At the r²SCAN+rVV10 level, rhombohedral HfSnN$_2$ (hafnium tin nitride) (No. 166) shows a volume of 13.9 Å³ per atom. According to r2SCAN, trigonal MoRe$_3$CN (No. 156) has a volume of 11.6 Å³ per atom. According to r2SCAN, CrTiN2 (I41/amd) has a volume of 9.2 Å³ per atom. At the vdW-DF3-opt2 level, La2OTe4 (Amm2) shows a volume of 28.5 Å³ per atom. According to r2SCAN, rhombohedral NbB$_2$ (niobium boride) (No. 166) has a volume of 9.9 Å³ per atom. At the r²SCAN+rVV10 level, monoclinic CaSb$_2$S$_4$ (No. 12) shows a volume of 28.4 Å³ per atom. According to r2SCAN, tetragonal Li$_3$CaHf$_8$Zr$_4$N$_{16}$ (No. 139) has a volume of 11.4 Å³ per atom. At the r2SCAN level, Sc2MoC3 (C2/m) shows a volume of 11.5 Å³ per atom. According to r2SCAN, orthorhombic ReRuOs intermetallic (No. 40) has a volume of 14.0 Å³ per atom. At the r²SCAN+U level, monoclinic ZnMoF$_5$ (zinc molybdenum fluoride) (No. 15) shows a volume of 13.7 Å³ per atom. According to r²SCAN+rVV10, rhombohedral MgBi$_2$ intermetallic (No. 166) has a volume of 30.8 Å³ per atom. At the revTPSS level, tetragonal ScZr$_4$Pd$_5$Pt$_{10}$ intermetallic (No. 123) shows a volume of 15.8 Å³ per atom.